{"formula": "bare monoclinic ZrO2(-111)", "case": "Cl atom (bonded to Mo, and to Zr of the surface; Cl-Mo 2.70 Å, Cl-surface Zr 2.56 Å) of intact adsorbed MoOCl4, coverage 0.75 per nm²", "xc": "r2SCAN on r2SCAN+rVV10 geometries", "remark": "partly dissociated, with a bond stretched by over 18%", "ground-state partial charge on Cl from Bader analysis [e]": -0.66, "atoms-in-molecules (AIM) charge on Cl with the core vacancy present and its charge counted [e]": 0.03, "ΔN_Bader of the adsorbate (core-hole state minus ground state, overestimates charge transfer)": 0.20}
{"formula": "Zn₂SiO₄ in the amorphous state", "case": "reaction Si-O + HCl → Si-Cl + H-O of one molecule with one Si-O bond, one site chosen for a low-lying TS, bond length 1.63 Å, attacked Si neighbors: 4 O, leaving O neighbors: 1 Si + 2 Zn, angles to the bond: 98°, 110°", "xc": "r2SCAN on r2SCAN+rVV10 geometries", "remark": "the same calculation in r2SCAN+rVV10 missed its lab check on reaction energies; a learned potential made the glass; other bonds change too; the search is unsure in glasses with a metal; the molecule splits at another bond first", "overall reaction energy from the free gas molecule and guest-free glass to the product (negative if downhill) [eV]": 1.80}
{"formula": "MgZn7Se8", "sg": "F-43m", "case": "P on Mg's site, an ordered alloy", "xc": "r2SCAN with HSE06 band edges", "remark": "a charge may not be stable; the host's gap may be too narrow", "(2+/+) thermodynamic transition level above the valence band edge [eV]": 0.53, "(2+/+) thermodynamic transition level below the conduction band edge [eV]": 1.97}
{"formula": "BAs", "sg": "F-43m", "xc": "r2SCAN", "Bader charge of As on the site beside 4 B [e]": -0.21, "Bader charge of B on the site beside 4 As [e]": 0.21}
{"formula": "monoclinic P21/c ZrO₂ co-doped with Ca (6.25%) and Nb (12.5%) on the cation sublattice", "case": "zero stress, one Zr₂₆Nb₄Ca₂O₆₄ special quasirandom structure (SQS)", "xc": "r2SCAN", "ε_r^S (static, mean)": 21.5, "lowest principal low-frequency permittivity at constant strain, electronic plus ionic": 17.3, "ε_2^S (static, ε_1^S ≤ ε_2^S ≤ ε_3^S, principal values)": 22.5, "ε_max^S (static, largest principal value)": 24.7}
{"formula": "the aqueous equilibrium [Ru(C10H13N2O8)(H2O)] ⇌ [Ru(C10H12N2O8)(H2O)]⁻ + H⁺", "case": "ligand, in any protonation state: ethylenediaminetetraacetate", "xc": "ωB97M-V/C-PCM//B3LYP-D4 with no outer waters and a literature proton hydration energy", "remark": "the same calculation in ωB97M-V/SMD missed its lab check", "pKa value at 25 °C": 0.4}
{"formula": "amorphous In2O3", "case": "O atom (bonded to 3 In; 2.35 Å from the defect) at interstitial H (charge +1; as a hydroxyl; nearest metals In at 2.7 Å, In at 2.7 Å, In at 2.7 Å, In at 3.2 Å and In at 3.8 Å)", "xc": "r2SCAN", "remark": "such values missed their lab check; a learned potential made the glass; the structure isn't a minimum in HSE06", "C_Q(¹⁷O) [MHz]": 5.35, "asymmetry parameter η of the electric field gradient tensor": 0.30}
{"formula": "second transition state for H2O cleaving the Si-Si bond of the Si model cluster SiF₃-SiH₂F in water", "case": "3 further explicit waters, in pure water, associative path; at this point: Si-Si breaks and 3 H transfers", "xc": "ωB97M-V/SMD//B3LYP-D4", "bond order (Wiberg) of the Si–Si linkage to the departing fragment": 0.18, "charge of the central Si in Knizia's intrinsic atomic orbital scheme [e]": 2.06, "IAO atomic charge on the departing Si atom [e]": 0.27}
{"formula": "amorphous mixed oxide of indium, gallium and zinc in the atomic proportions 2:1:2", "case": "random atom, in the absence of defects", "xc": "HSE06 ΔSCF on r2SCAN geometries", "remark": "not checked against measurements; a learned potential made the glass", "average O 1s chemical shift from the mean oxygen binding energy in the defect-free film (56 sites) [eV]": -0.05, "O 1s core-level binding energy shift relative to the O average in the defect-free film (minimum over 56 sites) [eV]": -0.77, "highest O 1s core-level shift among 56 sites, relative to the mean O 1s binding energy of the defect-free film [eV]": 0.81, "1σ spread of the O 1s core-level binding-energy shift over 56 sites [eV]": 0.40, "chemical shift of the O 1s binding energy with respect to its average in the defect-free film, averaged over the 5 O atoms bound to 2 Ga and 1 Zn [eV]": 0.29}
{"formula": "InGaZnO₄ in the amorphous state", "case": "In atom (bonded to 5 O; to 6 O without the defect; 3.93 Å from the defect) at an O vacancy with one H 2.2 Å away (charge -1; as H on metal; the missing O was bonded to 1 In, 1 Ga and 1 Zn; the metals nearest to the vacant site are In at 1.6 Å, Ga at 1.7 Å, Zn at 2.5 Å, Zn at 2.7 Å and Ga at 3.7 Å)", "xc": "r2SCAN", "remark": "such values missed their lab check, which had only other elements; a learned potential made the glass; metals trap two of the electrons, and in HSE06 such forms are almost never as stable as charge +1", "¹¹⁵In NMR quadrupolar coupling parameter C_Q [MHz]": 159, "asymmetry parameter η of the electric field gradient tensor": 0.55}
{"formula": "a shorted capacitor of wurtzite Zn0.67Mg0.33O (0001) between Hf(0001) electrodes", "case": "8 cation planes thick, ordered alloy with zigzag chains of the rarer cation, hcp Hf strained to fit the film, single domain", "xc": "PBEsol on r2SCAN+rVV10 geometries", "remark": "the same calculation in r2SCAN+rVV10 missed its lab check; an interface reacted; a band edge is near the Fermi level in r2SCAN+rVV10, so carriers may spill into the film; includes any change in the interface's bonding", "electron barrier with polarization pointing away from the electrode minus that with it pointing toward the electrode [eV]": -0.11}
{"formula": "HfZrO4", "sg": "Pc", "case": "Si on Hf's site next to a vacancy of O, on the O site with 2 Hf + 1 Zr neighbours at a mean 2.11 Å, net spin 1 μB at charge +1 and 0 μB at charge 0, in a metastable form at charge +1", "xc": "HISS", "remark": "it has rearranged away from the named sites; one charge is never the lowest (negative U); such values missed their lab check", "PL FWHM (0 K, electron capture, initial charge +1) [eV]": 0.57}
{"formula": "Ir(111) with no preadsorbed species", "case": "band of the bend of CH bonded to two C and Pt (mixed with the C-C stretch of CH bonded to two C and Pt; the highest in wavenumber of 4 such; one mode per cell) at the reacting site after the step Pt(MeCp)Me3 → Pt(MeCp)Me2* + Me*, computational cell 1.0 nm² in area", "xc": "PBEsol", "remark": "such values missed their lab check in r2SCAN+rVV10; other bonds also changed, which the equation doesn't show; the product may have lower forms", "band position (harmonic approximation) [1/cm]": 1310}
{"formula": "(CH₃)₂NNH₂ adsorbed on (110)-oriented molybdenum after prior adsorption of 2.3 C₅H₅ groups per nm²", "case": "slab area 1.75 × 10⁻¹⁴ cm² per cell", "xc": "RPBE//rev-vdW-DF2", "remark": "the same calculation in rev-vdW-DF2 missed its lab check on clean surfaces; the clean surface's cell may differ in width", "change in adsorbate binding energy from the clean surface (positive = weakened, negative = strengthened) [eV]": 1.05}
{"formula": "amorphous mixed oxide of indium, gallium and zinc in the atomic proportions 1:4:1", "case": "O atom (neighbours Ga at 1.83 Å (which has 4 O), Ga at 1.87 Å (4 O), In at 2.21 Å (6 O)), non-defective cell, melt-quench realization 4, spectrum broadened by 1 eV, photon energies calibrated using the experimental ZnO peak", "xc": "r2SCAN with half a core hole", "remark": "such values missed their lab check; a learned potential made the glass", "E_onset (O K-edge, σ = 0.25 Mb) [eV]": 532.68, "centroid energy of the O K-edge absorption spectrum between 528 and 548 eV [eV]": 538.93, "oxygen K-edge absorption peak energy (1st of 3 peaks) [eV]": 534.0, "hν at the 2nd of 3 O K-edge absorption maxima [eV]": 536.3, "O K-edge photoabsorption peak location (no. 3 of 3) [eV]": 538.1}
{"formula": "fluorine incorporated in place of oxygen in an amorphous Ga-Zn-O network (Ga-to-Zn ratio of 1 to 2)", "case": "on a fourfold-coordinated O site with Zn neighbors at 1.96, 1.97, 1.99 and 2.00 Å in the defect-free host", "xc": "HSE06", "remark": "a learned potential made the glass; not checked against measurements; one site in one model", "Fermi level, counted upwards from the conduction band minimum, at which the ion takes two electrons and parts into a neutral O vacancy and a distant ion (charge +1) [eV]": 0.26}
{"formula": "hafnium orthosilicate (HfSiO₄)", "sg": "I4₁/amd", "case": "H–Si defect pair (Hᵢ–Si_Hf), charge 0, spin 1/2, about C1 symmetry, nucleus: O with 1 Si at 1.61 Å and 1 Hf at 2.15 Å, 2.54 Å from the atom with the most spin", "xc": "HSE06", "remark": "this charge is never the stable one; the sign means little, as η is near 1", "quadrupolar coupling constant χ of oxygen-17 [MHz]": -2.38, "η_Q": 0.98}
{"formula": "elemental silver (Ag)", "sg": "Fm-3m", "case": "Cl in an interstitial position (Clᵢ), lowest-energy site, Cl coordinated by 6 Ag, relative to gas-phase Cl₂", "xc": "RPBE on rescaled r2SCAN geometries", "remark": "not checked against measurements", "solution energy without ZPE correction [eV]": 2.12, "solution energy with zero-point vibrational energy (ZPVE) evaluated at the r2SCAN level [eV]": 2.15}
{"formula": "gas-phase oxidative addition WCp2 + HBr → WHCp2Br", "xc": "ωB97M-V//ωB97X-D3(BJ)", "ratio of the Eckart tunneling-corrected to the uncorrected rate constant at 100 °C (highest TS, singlet pathway)": 1.3, "ratio of the Eckart tunneling-corrected to the uncorrected rate constant at 200 °C (highest TS, singlet pathway)": 1.2, "ratio of the Eckart tunneling-corrected to the uncorrected rate constant at 300 °C (highest TS, singlet pathway)": 1.1, "ratio of the Eckart tunneling-corrected to the uncorrected rate constant at 400 °C (highest TS, singlet pathway)": 1.1}
{"formula": "initially bare diamond(100), with symmetric dimers (2×1), then modified (added F: 2.0 per nm²)", "case": "recoil ejection of F from the surface, kick along the outward normal to the F atom, which has 1 F-C bond to the surface and is outermost, 1.01 nm² cell at 0 K", "xc": "r2SCAN", "remark": "Bader's method divides the host's own bonds unreliably", "average Bader charge on the bonded C neighbours prior to recoil [e]": 0.59}
{"formula": "wurtzite aluminum nitride", "sg": "P6₃mc", "case": "Sb-for-N substitution (Sb_N), charge +2, spin 1, about Cs symmetry, nucleus: N with 4 Al at 1.85 to 1.92 Å, 3.15 Å from the atom with the most spin, mean of 2 alike", "xc": "HSE06", "principal component of A(¹⁴N) with the smallest absolute value [MHz]": 3.69, "¹⁴N HFC principal value A_ii (second largest in magnitude) [MHz]": 3.71, "A(¹⁴N) principal value (largest in magnitude) [MHz]": 11.5, "core spin-polarisation contribution to the ¹⁴N Fermi contact term [MHz]": -2.50}
{"formula": "m-hafnia", "case": "Zr–La defect pair (Zr_Hf–La_Hf), charge 0, spin 1/2, about C1 symmetry, nucleus: Zr with 7 O at 1.97 to 2.27 Å, part of the defect, 3.89 Å from the atom with the most spin", "xc": "r2SCAN on HSE06 geometries", "remark": "the isotropic part lacks core polarization; in a test radical the isotropic part was over 25% off the all-electron value", "anisotropic component (A∥ − A_iso)/2 of the ⁹¹Zr hyperfine tensor [MHz]": -0.08}
{"formula": "polar orthorhombic (Pca21) Hf0.25Zr0.75O2 with Si on 6.25% of the cation sites", "case": "stress-free, one quasi-random Zr23Hf7Si2O64 cell, single domain, axis 1 the long one and 3 along the polarization as counted from fluorite", "xc": "LDA", "remark": "not checked against measurements; a more distorted form of the stress-free polar phase is lower; uncertain, as one strain is very soft", "piezoelectric charge coefficient (d33) [pm/V]": -3.7, "piezoelectric charge coefficient (d31) [pm/V]": -2.2, "piezoelectric charge coefficient (d32) [pm/V]": -2.8, "piezoelectric charge coefficient (d15) [pm/V]": -5.8, "piezoelectric charge coefficient (d24) [pm/V]": 17.2}
{"formula": "inward migration of carbon at the aluminum-terminated θ-CuAl₂(001) surface", "case": "C areal density 1.4 nm⁻², from the energetically preferred site in the top 2.15 Å to that 2.15–5 Å below the surface", "xc": "rev-vdW-DF2 + harmonic transition-state theory", "remark": "not checked against measurements", "rate constant at 200 °C expressed as log₁₀(k/s⁻¹)": 8.1, "rate constant at 300 °C expressed as log₁₀(k/s⁻¹)": 9.0, "rate constant at 400 °C expressed as log₁₀(k/s⁻¹)": 9.6}
{"formula": "low-cristobalite SiO₂(101) with 4.9 single silanol groups per square nanometre", "case": "reaction O-Ni(C5H5)* + H2S → O-Ni(SH)* + CpH (co-reactant's ligand exchange; following O-H* + NiCp2 → O-Ni(C5H5)* + CpH; the grafted Ni is bonded to one O of the surface), slab model with a 1.63 nm² lateral cell", "xc": "r2SCAN+rVV10", "remark": "this method missed its lab check on barriers; a spin crossing wasn't calculated", "activation energy from the adsorbed state [eV]": 0.90, "TS energy vs. separated reactants [eV]": 0.32, "reverse activation barrier measured from the adsorbed final state [eV]": 1.04, "energetic span δE, max(E_j − E_i) with state j after state i, desorption included [eV]": 1.26}
{"formula": "cubic indium(III) phosphide", "sg": "F-43m", "case": "Sn–O defect pair (Sn_In–O_P), global-minimum configuration found for each charge state", "xc": "HSE06", "remark": "the pair may not be bound", "thermodynamic transition level ε(+2/0) relative to the valence band maximum at a hydrostatic volumetric strain of -1.5% [eV]": 0.453, "thermodynamic transition level ε(+2/0) relative to the valence band maximum at a hydrostatic volumetric strain of +1.5% [eV]": 0.511, "(+2/0) transition level above the valence band maximum under -2% biaxial (001) in-plane strain, for the lowest-energy orientation [eV]": 0.370, "(+2/0) transition level above the valence band maximum under +2% biaxial (001) in-plane strain, for the lowest-energy orientation [eV]": 0.403, "defect level E(+2/0) − E_v in the most stable orientation, uniaxially stressed along [110] to -1% strain [eV]": 0.414, "defect level E(+2/0) − E_v in the most stable orientation, uniaxially stressed along [110] to +1% strain [eV]": 0.454}
{"formula": "N-vacancy defect near the interface between HfO₂ and GaN(0001)", "case": "4.1 Å into the GaN from interface 1, the Ga face, (0001), of GaN against HfO2, total charge +2, reaction: H in the N vacancy → the vacancy + H on a nearby anion", "xc": "r2SCAN + harmonic transition-state theory", "remark": "one path at one site in one model; only H's modes are counted; no tunnelling; not checked against measurements", "KIE (k_H/k_D) of the forward reaction at 125 °C": 1.2, "KIE (k_H/k_D) of the forward reaction at 400 °C": 1.3, "deuterium kinetic isotope effect (k_H/k_D) for the backward reaction at 125 °C": 4.3, "deuterium kinetic isotope effect (k_H/k_D) for the backward reaction at 400 °C": 2.5}
{"formula": "the aqueous cleavage of the Si-F bond of Si(OH)3-F by water", "case": "1 further explicit water, in pure water, associative path", "xc": "r2SCAN-D4/SMD//B3LYP-D4", "remark": "this method missed its lab check; the change with temperature is unreliable", "common logarithm of the transition-state theory (TST) rate per bond per second in pure water at 80 °C": -1.3, "common logarithm of the transition-state theory (TST) rate per bond per second in pure water at 160 °C": -0.2}
{"formula": "Si dangling bond (three O back bonds) near the SiO₂/Si(001) interface (model 3)", "case": "3.6 Å into the amorphous SiO2 from interface 2, total charge 0, reaction: Si-H + HCl → Si-Cl + H2", "xc": "r2SCAN+rVV10", "remark": "one path at one site in one model; not checked against measurements", "relative energy of the initial configuration (zero: neutral passivated defect alone + gaseous HCl) [eV]": -0.33, "E(TS) w.r.t. isolated passivated site (q = 0) + gas-phase HCl [eV]": 1.24, "energy of the reaction end point, taking the isolated charge-neutral passivated site plus HCl(g) as zero [eV]": -0.85, "ΔE_rxn (separated reactants → separated products) [eV]": -1.03}
{"formula": "amorphous In-Zn mixed oxide with a molar In-to-Zn ratio of 1:1", "case": "O atom (bonded to 2 In and 2 Zn; 2.93 Å from the defect) at interstitial H (charge -1; as a hydroxyl; nearest metals Zn at 2.5 Å, Zn at 2.7 Å, In at 2.8 Å, In at 2.8 Å and In at 3.0 Å)", "xc": "LAK on r2SCAN geometries", "remark": "such values missed their lab check; a learned potential made the glass; it may ionize in a larger cell; metals trap two of the electrons, and in HSE06 such forms are almost never as stable as charge +1", "C_Q(¹⁷O) [MHz]": -3.07}
{"formula": "Al₀.₇₅Sc₀.₂₅N:Si with compensating cation vacancies, layered hexagonal with the layers fixed flat, cation-site fractions 6.25% Si and 2.08% vacant", "case": "Al₃₂Sc₁₂Si₃N₄₈ SQS supercell, one configuration, coherent with wurtzite (0001) at -1% biaxial strain", "xc": "HSE06 on r2SCAN+rVV10 geometries", "remark": "not checked against measurements", "energy referenced to the wurtzite film [meV per formula unit]": 347.5}
{"formula": "reaction Co(iPr-amd)2* → Co(CH3CH(CH2)NC(CH3)NCH(CH3)CH3)(iPr-amd)* + H* on Co/Si-terminated CoSi(100) precovered with 2.6 CH3 per nm²", "case": "1.56 nm² cell, iPr-amd: N,N'-diisopropylacetamidinate", "xc": "rev-vdW-DF2", "remark": "this method missed its lab check on clean surfaces' barriers; the clean surface was searched harder than the layer", "coverage-induced shift of the transition-state energy from its clean-surface value, both relative to the gas phase [eV]": 1.55}